We ran r2SCAN+U on tetragonal CeU₂O₆ (space group No. 139) and found that its total magnetic moment per atom is 0.4 μB/atom. As measured, CsSeH (Pm-3m) has a formation enthalpy of -36.7 kcal/mol (298 K). When tetragonal CsSeH (space group No. 87) is calculated with r²SCAN, the formation energy is -0.9 eV per atom. When orthorhombic BaCoN (space group No. 62) is calculated with r²SCAN, the total magnetic moment per atom is 0.0 μB/atom. We ran r2SCAN+rVV10 on monoclinic CsMo₃O₉ (space group No. 12) and found that its ρ_calc is 4.84 g/cc, its energy above the convex hull of competing phases is 8 meV per atom and its cohesion energy is 5.61 eV per atom. When orthorhombic Al₂VO₄ (space group No. 65) is calculated with r2SCAN+U, the mean atomic volume is 9 Å³/atom. We ran r²SCAN on rhombohedral Cu₃ZnAsO₈ (space group No. 166) and found that its formation energy is -0.7 eV per atom. We ran r2SCAN+rVV10 on Mo3N4Te7I4 (space group P1) and found that its mean atomic volume is 33 Å³/atom. We ran r²SCAN on monoclinic Ba₂PuNbO₆ (space group No. 12) and found that its mean atomic volume is 16 Å³/atom. When monoclinic LiFeW₂O₈ (space group No. 15) is calculated with r2SCAN+U, the formation energy is -2.2 eV per atom. When monoclinic Mg(SO₃F)₂·4H₂O (space group No. 12) is calculated with r²SCAN, the r2SCAN high-frequency relative permittivity is 2.18. When triclinic NiVO₃ (space group No. 2) is calculated with r2SCAN+U, the ρ_calc is 5.32 g/cc. When monoclinic La₂NiGaO₆ (space group No. 12) is calculated with r2SCAN+U, the formation energy is -2.7 eV per atom. When K2BiRuO6 (space group R-3) is calculated with the learned potential PET-MAD, at its own relaxed structure and not DFT's, the equilibrium volume predicted by a machine-learned interatomic potential is 15.76 Å³/atom, the MLIP formation energy of the MLIP-relaxed structure is -1.306 eV per atom and the MLIP hull distance at the MLIP-optimized geometry is 29 meV per atom. When cubic YbB₆ (space group No. 221) is calculated with r²SCAN, the mean atomic volume is 10 Å³/atom. We ran GGA-PBE on hexagonal Ni₂SeS (space group No. 187) and found that its ρ_calc is 6.56 g/cc, its energy above the convex hull of competing phases is 108 meV per atom, its cohesion energy is 4.04 eV per atom and its Fermi-level density of states is 0.67 per eV per atom. We ran r2SCAN+rVV10 on triclinic TaF₃ (space group No. 2) and found that its mean atomic volume is 15 Å³/atom. We ran r²SCAN on rhombohedral LiFe(CO₃)₂ (space group No. 148) and found that its ρ_calc is 3.29 g/cc and its cohesion energy is 5.52 eV per atom. We ran r2SCAN+D4 on tetragonal SBr₂ (space group No. 122) and found that its total magnetic moment per atom is 0.0 μB/atom. When triclinic TaSCl₃ (space group No. 2) (compare: mixture) is calculated with LDA, the LDA-calculated energy gap is 1.71 eV. We ran r²SCAN on Mn3ScCr2O9 (space group P63cm) and found that its noncollinear (NCL) energy gain ΔE vs. the lowest collinear (CL) state is 4.4 meV per magnetic atom, its noncollinear stabilization energy with the crystal structure held fixed is 5.8 meV per magnetic atom, its stabilisation energy of non-coplanar magnetic order with respect to the lowest-energy planar or collinear order is 0.0 meV per magnetic atom, its energy lowering from the trial's own spin structure to the most stable one found, whether collinear or non-collinear is 4.4 meV per magnetic atom, its spin-spin angle θ_ij of the nearest noncollinear pair is 120 deg and its net magnetisation per magnetic atom with non-collinear spins allowed is 0.00 μB. When orthorhombic Rb₂V₂HCl₅ (space group No. 38) is calculated with r2SCAN+U+rVV10, the maximum on-site magnetic moment is 2.42 μB and the μ_0M_s is 0.00 T. When monoclinic MnCrO₄ (space group No. 7) is calculated with r2SCAN+U, the calculated minimum vertical gap between the valence and conduction bands is 0.60 eV. When tetragonal LaPt₃B (space group No. 99) is calculated with r²SCAN, the mean atomic volume is 17 Å³/atom. We ran r²SCAN on Ba2Cu2O5 (space group Pmmm) and found that its mean atomic volume is 14 Å³/atom. When monoclinic CeHfF₇ (space group No. 4) is calculated with r²SCAN, the mean atomic volume is 17 Å³/atom. We ran r²SCAN on tetragonal LiZnMn₂S₄ (space group No. 82) and found that its maximum on-site magnetic moment is 4.00 μB, its μ_0M_s is 0.64 T, its absolute spin polarisation at the Fermi level is 100 % and its FM stabilisation energy against the most favourable competing order is 9.1 meV per magnetic atom. When orthorhombic K₂CoH₅ (space group No. 63) (no spin) is calculated with r²SCAN, the formation energy is -0.1 eV per atom. We ran r²SCAN on CuHAsO4 (space group Pc) and found that its mean atomic volume is 12 Å³/atom. When tetragonal IrCuGe₄ (space group No. 140) is calculated with r²SCAN, the incompressibility is 90 GPa. When Fe3CoPt2 (space group P4/mmm) is calculated with GGA-PBE, the ρ_calc is 12.97 g/cc, the energy above the convex hull of competing phases is 29 meV per atom, the cohesion energy is 5.29 eV per atom and the Fermi-level density of states is 0.75 per eV per atom. We ran r2SCAN+rVV10 on PdI2Br (space group Cc) and found that its formation energy is -0.3 eV per atom. When tetragonal LiMoO₂ (space group No. 141) is calculated with r2SCAN+U, the maximum on-site magnetic moment is 1.66 μB, the μ_0M_s is 0.00 T and the FM stabilisation energy against the most favourable competing order is -235 meV per magnetic atom.